At the LAK on r²SCAN geometries level, a Ga atom (bonded to 4 O; 3.89 Å from the defect) at interstitial H (charge -1; as a hydroxyl; nearest metals Ga at 2.5 Å, Ga at 2.7 Å, In at 2.7 Å, In at 2.7 Å and Zn at 2.8 Å) in amorphous In-Ga-Zn-O (In:Ga:Zn = 1:4:1) (remark: such values missed their lab check; a learned potential made the glass; metals trap two of the electrons, and in HSE06 such forms are almost never as stable as charge +1; includes a lasting rearrangement of the glass) shows a nuclear quadrupole coupling constant C_Q of ⁷¹Ga of 14.9 MHz.
At the HSE06 on r²SCAN geometries level, a Ga atom (neighbours O at 1.82, 1.84, 1.89 and 1.90 Å; nearest metal Ga at 3.06 Å; 2.35 Å from the defect) at interstitial H (charge +1; as a hydroxyl; nearest metals Ga at 2.4 Å, Ga at 2.5 Å, Ga at 2.7 Å, Ga at 3.1 Å and Ga at 3.4 Å) in amorphous Ga-Zn mixed oxide with a molar Ga-to-Zn ratio of 5:1 (remark: such values missed their lab check; a learned potential made the glass; includes a lasting rearrangement of the glass) shows a nuclear quadrupole coupling constant C_Q of ⁷¹Ga of 17.1 MHz and a ηQ of 0.81.
According to HSE06 on r²SCAN geometries, a Ga atom (bonded to 5 O; 2.76 Å from the defect) at interstitial H (charge -1; as a hydroxyl; nearest metals Ga at 2.4 Å, Ga at 2.5 Å, Ga at 2.8 Å, Ga at 3.0 Å and Ga at 3.0 Å) in amorphous Ga2O3 (a-Ga2O3) (remark: such values missed their lab check; a learned potential made the glass; metals trap two of the electrons; includes a lasting rearrangement of the glass) has a nuclear quadrupole coupling constant C_Q of ⁷¹Ga of -7.0 MHz.
At the r2SCAN meta-GGA level, a Ga atom (bonded to 4 O; 3.90 Å from the defect) at an O vacancy (charge 0; the missing O was bonded to 2 Ga and 1 Zn; nearest metals Ga at 1.4 Å, Zn at 1.7 Å, Ga at 1.8 Å, Zn at 3.3 Å and Ga at 3.5 Å) in amorphous Ga-Zn mixed oxide with a molar Ga-to-Zn ratio of 2:1 (remark: such values missed their lab check; a learned potential made the glass) shows a nuclear quadrupole coupling constant C_Q of ⁷¹Ga of -17.2 MHz and a ηQ of 0.46.
According to HSE06 on r²SCAN geometries, a Ga atom (bonded to 5 O; 3.85 Å from the defect) at interstitial H (charge -1; as H on metal; nearest metals Ga at 1.6 Å, In at 2.0 Å, In at 3.3 Å, Ga at 3.4 Å and Ga at 3.5 Å) in amorphous In-Ga mixed oxide with a molar In-to-Ga ratio of 1:5 (remark: such values missed their lab check; a learned potential made the glass; usually not the lowest form at this charge) has a nuclear quadrupole coupling constant C_Q of ⁷¹Ga of 17.8 MHz.
At the LAK on r²SCAN geometries level, a Ga atom (bonded to 4 O; 3.14 Å from the defect) at an O vacancy holding two H (charge 0; as two H on metals; the missing O was bonded to 2 In and 1 Ga; nearest metals Ga at 2.0 Å, In at 2.0 Å, In at 2.2 Å, Ga at 3.2 Å and Ga at 3.4 Å) in amorphous In-Ga-Zn-O (In:Ga:Zn = 3:2:1) (remark: such values missed their lab check; a learned potential made the glass) shows a nuclear quadrupole coupling constant C_Q of ⁷¹Ga of -21.3 MHz.
At the HSE06 on r²SCAN geometries level, a Ga atom (bonded to 4 O; 3.85 Å from the defect) at an O vacancy holding one H (charge +1; as H on metal; the missing O was bonded to 3 In and 1 Ga; nearest metals Ga at 1.9 Å, In at 2.1 Å, In at 2.3 Å, In at 2.7 Å and In at 3.6 Å) in amorphous In-Ga oxide (In:Ga = 1:2) (remark: such values missed their lab check; a learned potential made the glass; the sign means little, as η is near 1) shows a nuclear quadrupole coupling constant C_Q of ⁷¹Ga of -15.1 MHz.
According to r2SCAN meta-GGA, a Ga atom (bonded to 5 O; 2.64 Å from the defect) at an O vacancy holding one H (charge -1; as H on metal; the missing O was bonded to 2 Ga and 1 Zn; nearest metals Ga at 1.2 Å, Ga at 1.7 Å, Zn at 2.7 Å, Ga at 3.5 Å and Zn at 3.6 Å) in amorphous Ga-Zn oxide (Ga:Zn = 1:1) (remark: such values missed their lab check; a learned potential made the glass; metals trap two of the electrons) has a nuclear quadrupole coupling constant C_Q of ⁷¹Ga of -22.4 MHz and a ηQ of 0.61.
At the r2SCAN meta-GGA level, a Ga atom (bonded to 4 O; 3.93 Å from the defect) at interstitial H (charge +1; as a hydroxyl; nearest metals Ga at 2.4 Å, Ga at 2.5 Å, In at 2.6 Å, Ga at 2.7 Å and In at 3.0 Å) in amorphous In-Ga-Zn-O (In:Ga:Zn = 1:2:1) (remark: such values missed their lab check; a learned potential made the glass) shows a nuclear quadrupole coupling constant C_Q of ⁷¹Ga of 14.6 MHz and a ηQ of 0.81.
According to HSE06 on r²SCAN geometries, a Ga atom (bonded to 4 O; 3.59 Å from the defect) at an O vacancy (charge 0; the missing O was bonded to 2 In and 2 Ga; nearest metals Ga at 1.6 Å, Ga at 1.7 Å, In at 2.6 Å, In at 2.8 Å and Ga at 3.4 Å) in amorphous In-Ga mixed oxide with a molar In-to-Ga ratio of 2:1 (remark: such values missed their lab check; a learned potential made the glass; includes a lasting rearrangement of the glass) has a nuclear quadrupole coupling constant C_Q of ⁷¹Ga of 23.6 MHz.
At the HSE06 on r²SCAN geometries level, a Ga atom (with a share of the trapped electrons; neighbours O at 1.84, 1.94 and 2.02 Å; nearest metal In at 2.79 Å; 4.09 Å from the defect) at an O vacancy holding one H (charge -1; as H on metal; the missing O was bonded to 1 In and 2 Ga; nearest metals Ga at 1.7 Å, In at 2.0 Å, Ga at 3.0 Å, Ga at 3.5 Å and Ga at 3.5 Å) in amorphous In-Ga mixed oxide with a molar In-to-Ga ratio of 1:1 (remark: such values missed their lab check; a learned potential made the glass; it may ionize in a larger cell; metals trap two of the electrons, and in HSE06 such forms are almost never as stable as charge +1; includes a lasting rearrangement of the glass) shows a nuclear quadrupole coupling constant C_Q of ⁷¹Ga of -23.5 MHz and a ηQ of 0.84.
At the r²SCAN with semicore states level, a Ga atom (bonded to 5 O at 1.88 to 1.98 Å) in amorphous In-Ga-Zn-O (In:Ga:Zn = 2:3:1) (melt-quench model no. 4, without defects) (remark: such values missed their lab check; a learned potential made the glass) shows a nuclear quadrupole coupling constant C_Q of ⁷¹Ga of 17.1 MHz.
According to LAK on r²SCAN geometries, a Ga atom (bonded to 4 O; 3.92 Å from the defect) at an O vacancy with one H 2.6 Å away (charge -1; as H on metal; the missing O was bonded to 4 Zn; the metals nearest to the vacant site are Zn at 1.5 Å, Zn at 1.6 Å, Zn at 1.8 Å, Zn at 2.1 Å and Zn at 3.5 Å) in amorphous Ga-Zn oxide (Ga:Zn = 1:2) (remark: such values missed their lab check; a learned potential made the glass; metals trap two of the electrons, and in HSE06 such forms are almost never as stable as charge +1; the sign means little, as η is near 1) has a nuclear quadrupole coupling constant C_Q of ⁷¹Ga of 13.0 MHz.
According to HSE06 on r²SCAN geometries, a Ga atom (bonded to 5 O; to 4 O without the defect; 3.81 Å from the defect) at an O vacancy with one H 2.9 Å away (charge -1; as H on metal; the missing O was bonded to 1 Ga and 3 Zn; the metals nearest to the vacant site are Zn at 1.7 Å, Ga at 1.7 Å, Zn at 1.7 Å, Zn at 2.6 Å and Zn at 2.9 Å) in amorphous In-Ga-Zn-O (In:Ga:Zn = 1:3:6) (remark: such values missed their lab check; a learned potential made the glass; metals trap two of the electrons, and in HSE06 such forms are almost never as stable as charge +1) has a nuclear quadrupole coupling constant C_Q of ⁷¹Ga of 16.0 MHz.
At the LAK on r²SCAN geometries level, a Ga atom (bonded to 4 O; 3.14 Å from the defect) at an O vacancy with one H 2.8 Å away (charge -1; as H on metal; the missing O was bonded to 2 In, 1 Ga and 1 Zn; the metals nearest to the vacant site are In at 1.5 Å, In at 2.1 Å, Zn at 2.2 Å, Ga at 2.2 Å and Ga at 3.4 Å) in amorphous In-Ga-Zn-O (In:Ga:Zn = 3:1:2) (remark: such values missed their lab check; a learned potential made the glass; metals trap two of the electrons, and in HSE06 such forms are almost never as stable as charge +1) shows a nuclear quadrupole coupling constant C_Q of ⁷¹Ga of -15.3 MHz.
At the r²SCAN with semicore states level, a Ga atom (bonded to 4 O at 1.82 to 1.95 Å) in melt-quenched amorphous InGaZnO4 (quench rate 3 K/ps) (melt-quench model no. 6, without defects) (remark: such values missed their lab check; a learned potential made the glass) shows a nuclear quadrupole coupling constant C_Q of ⁷¹Ga of 27.1 MHz.
At the r2SCAN meta-GGA level, a Ga atom (bonded to 4 O and 1 H; to 4 O without the defect; 1.83 Å from the defect) at an O vacancy with one H 3.3 Å away (charge -1; as H on metal; the missing O was bonded to 2 Ga and 1 Zn; the metals nearest to the vacant site are Ga at 1.6 Å, In at 2.0 Å, Ga at 2.2 Å, Zn at 3.3 Å and In at 3.7 Å) in amorphous In-Ga-Zn-O (In:Ga:Zn = 10:1:1) (remark: such values missed their lab check; a learned potential made the glass; it may ionize in a larger cell; metals trap two of the electrons, and in HSE06 such forms are almost never as stable as charge +1; includes a lasting rearrangement of the glass) shows a nuclear quadrupole coupling constant C_Q of ⁷¹Ga of -6.1 MHz and a ηQ of 0.50.